Computed values

orthorhombic ordered Mg0.8Zn0.2S0.8Te0.2 in Imm2, No. 44 by DFT-PBEsol → shear modulus (Hill average) 17.17 GPa, Young's modulus (Hill average) 46.70 GPa, Poisson's ratio (Hill average) 0.360, longitudinal speed of sound in a polycrystal 5.170 km/s, transverse speed of sound in a polycrystal 2.420 km/s
tetragonal Fr5CuO2Po in P4/mmm, No. 123 by DFT-PBEsol → shear modulus (Hill average) 6.50 GPa, Young's modulus (Hill average) 17.53 GPa, elastic constant C11 33.15 GPa, elastic constant C12 9.38 GPa, elastic constant C13 13.53 GPa, elastic constant C33 34.33 GPa
monoclinic LaHgHfBi3 in P2_1/m, No. 11 by MACE-MPA-0 (machine-learned potential) → shear modulus (Hill average) 10.35 GPa, Young's modulus (Hill average) 29.08 GPa, Poisson's ratio (Hill average) 0.405, longitudinal speed of sound in a polycrystal 2.460 km/s, transverse speed of sound in a polycrystal 0.985 km/s, elastic Debye temperature 107.3 K
monoclinic ordered Rb0.2Cs0.4K0.4F in C2/m, No. 12 by DFT-HSE06 → shear modulus (Hill average) 12.87 GPa, Young's modulus (Hill average) 32.94 GPa, highest zone-centre vibration of the computed cell 242.3 cm⁻¹, energy of mixing from RbK4F5 and RbCs4F5 in the C2/m structure 16.60 meV/atom, Poisson's ratio (Hill average) 0.280, longitudinal speed of sound in a polycrystal 3.369 km/s
tetragonal Ca2Au in I4/mmm, No. 139 by SevenNet-0 (machine-learned potential) → shear modulus (Hill average) 11.28 GPa, Young's modulus (Hill average) 29.88 GPa, elastic constant C11 56.92 GPa, elastic constant C12 22.65 GPa, elastic constant C13 19.98 GPa, elastic constant C33 30.29 GPa
CaRhCu4 in F-43m by PET-MAD-S 1.6 (machine-learned potential) → shear modulus (Hill average) 53.31 GPa, Young's modulus (Hill average) 138.3 GPa, elastic constant C11 175.6 GPa, elastic constant C12 82.32 GPa, elastic constant C44 58.28 GPa, Poisson's ratio (Hill average) 0.297
rhombohedral Na2SiTeO6 in R3, No. 146 by SevenNet-0 (machine-learned potential) → shear modulus (Hill average) 41.35 GPa, Young's modulus (Hill average) 107.1 GPa, elastic constant C11 224.9 GPa, elastic constant C12 92.25 GPa, elastic constant C13 29.74 GPa, elastic constant C33 108.2 GPa
InGa3As2Sb2 in Amm2 by DFT-PBEsol → shear modulus (Hill average) 29.82 GPa, Young's modulus (Hill average) 75.80 GPa, Poisson's ratio (Hill average) 0.271, Vickers hardness (empirical estimate) 4.502 GPa, longitudinal speed of sound in a polycrystal 4.147 km/s, transverse speed of sound in a polycrystal 2.324 km/s
tetragonal MgAl2Se4 in P-42m, No. 111 by DFT (LDA) → shear modulus (Hill average) 20.42 GPa, Young's modulus (Hill average) 53.15 GPa, elastic constant C11 66.11 GPa, elastic constant C12 49.36 GPa, elastic constant C13 30.32 GPa
RbInSe in Cmcm by DFT-PBEsol → shear modulus (Hill average) 11.37 GPa, Young's modulus (Hill average) 29.47 GPa, Poisson's ratio (Hill average) 0.295, longitudinal speed of sound in a polycrystal 2.889 km/s, transverse speed of sound in a polycrystal 1.556 km/s, elastic Debye temperature 161.4 K
tetragonal Ti2CuAl5 in P4/mmm, No. 123 by PET-OMAD-S (machine-learned potential) → shear modulus (Hill average) 65.71 GPa, Young's modulus (Hill average) 162.4 GPa, elastic constant C11 160.7 GPa, elastic constant C12 92.41 GPa, elastic constant C13 61.33 GPa, elastic constant C33 172.2 GPa
rhombohedral ordered In0.4Ga0.6Sb0.2As0.8 in R3m, No. 160 by PET-MAD-S 1.6 (machine-learned potential) → shear modulus (Hill average) 30.29 GPa, Young's modulus (Hill average) 76.80 GPa, elastic constant C11 95.89 GPa, elastic constant C12 33.78 GPa, elastic constant C13 30.36 GPa, elastic constant C33 117.0 GPa
B1 yttrium monoselenide by PET-OMAD-S (machine-learned potential) → shear modulus (Hill average) 24.12 GPa, Young's modulus (Hill average) 65.51 GPa, elastic constant C11 201.4 GPa, elastic constant C12 14.75 GPa, elastic constant C44 4.93 GPa, highest zone-centre vibration of the computed cell 209.5 cm⁻¹
rhombohedral ordered In0.75Ga0.125Al0.125As in R3m, No. 160 by PET-OMAD-S (machine-learned potential) → shear modulus (Hill average) 26.08 GPa, Young's modulus (Hill average) 67.51 GPa, elastic constant C11 94.90 GPa, elastic constant C12 36.81 GPa, elastic constant C13 31.31 GPa, elastic constant C33 103.8 GPa
trigonal NaK2I3 in P-3m1, No. 164 by PET-OMat-S (machine-learned potential) → shear modulus (Hill average) 6.30 GPa, Young's modulus (Hill average) 16.00 GPa, elastic constant C11 18.48 GPa, elastic constant C12 7.29 GPa, elastic constant C13 8.29 GPa, elastic constant C33 19.24 GPa
monoclinic AcLuO2Se in C2/m, No. 12 by MACE-MPA-0+D3(BJ) (machine-learned potential) → shear modulus (Hill average) 45.09 GPa, Young's modulus (Hill average) 116.5 GPa, highest zone-centre vibration of the computed cell 478.4 cm⁻¹, Poisson's ratio (Hill average) 0.292, longitudinal speed of sound in a polycrystal 4.124 km/s, transverse speed of sound in a polycrystal 2.235 km/s